Computed values

According to r²SCAN+rVV10, the reaction [C4H9O3P]H* + MoO2Cl2 → [C4H9O3P]MoOCl2(OH)* at a full inhibitor layer of butylphosphonic acid (bound by BuPO3H2 → PC4H10O3* + ½ H2; 5.9 per nm²) on bare Mo(110) slab (A = 1.54 nm² per cell) has a shorter forming-or-breaking H-O distance at the TS of 0.97 angstrom, a longer reacting H-O distance at the transition state of 2.21 angstrom and a reacting Mo-O distance at the transition state of 2.65 angstrom.
According to r²SCAN+rVV10, the reaction O-H* + RuO4 → O-RuO3(OH)* at a full inhibitor layer of methanesulfonic acid (bound by MeSO3H + OH* → CH3SO3* + H2O; 3.4 per nm²), less one molecule per cell, on amorphous SiO2 with 4.1 OH per nm² (1.45 nm² cell) (remark: one patch of a glass that a learned potential made; the slab has a lower form) has a shorter forming-or-breaking H-O distance at the TS of 1.09 angstrom, a longer reacting H-O distance at the transition state of 1.37 angstrom and a reacting Ru-O distance at the transition state of 2.27 angstrom.
According to r²SCAN+rVV10, the reaction N-H* + MoO2(acac)2 → N-MoO2(acac)* + Hacac (MoO2(acac)2 = bis(acetylacetonato)dioxomolybdenum) at a full inhibitor layer of acetic acid (bound by AcOH + NH2* → C2H3O2* + NH3; 4.3 per nm²) on a-Si3N4 with an areal density of 4.3 per nm² for NH2 and 4.3 per nm² for NH (A = 1.16 nm² per cell) (remark: an unconfirmed saddle; one patch of a glass that a learned potential made; the slab has a lower form) has a reacting H-O distance at the transition state of 1.20 angstrom, a reacting Mo-N distance at the transition state of 2.12 angstrom, a reacting N-H distance at the transition state of 1.33 angstrom, a shorter forming-or-breaking Mo-O distance at the TS of 2.07 angstrom and a longer reacting Mo-O distance at the transition state of 3.57 angstrom.
According to r²SCAN+rVV10, the reaction Ru(EtCp)2 → C14H17Ru* + H* (by C-H scission, and then H2O leaves to the gas; Ru(EtCp)2 = bis(ethylcyclopentadienyl)ruthenium) at a full inhibitor layer of (dimethylamino)trimethylsilane (bound by SiMe3(NMe2) + H* → SiC3H9* + C2H7N; 2.8 per nm²) on Cu2O(100) surface bearing 5.6 bridging OH groups per nm², representing the native oxide of copper (A = 1.43 nm² per cell) (remark: a surface atom is drawn up, over an unknown barrier; an unconfirmed saddle) has a reacting H-O distance at the transition state of 1.46 angstrom, a reacting C-Cu distance at the transition state of 1.96 angstrom, a reacting C-H distance at the transition state of 1.30 angstrom and a reacting O-Cu distance at the transition state of 2.52 angstrom.
According to r²SCAN+rVV10, the reaction O-H* + HfCp(OMe)3 → O-Hf(C5H5)(OMe)2* + MeOH (HfCp(OMe)3 = (cyclopentadienyl)trimethoxohafnium) at a full inhibitor layer of bis(dimethylamino)dimethylsilane (bound by SiMe2(NMe2)2 + H* → SiC4H12N* + C2H7N; 1.7 per nm²) on amorphous HfO2 with 6.7 OH per 100 Å² of surface (A = 1.19 nm² per cell) (remark: includes a rearrangement of the surface; one patch of a glass that a learned potential made) has a shorter forming-or-breaking H-O distance at the TS of 1.11 angstrom, a longer reacting H-O distance at the transition state of 1.32 angstrom, a shorter forming-or-breaking Hf-O distance at the TS of 2.06 angstrom and a longer reacting Hf-O distance at the transition state of 2.25 angstrom.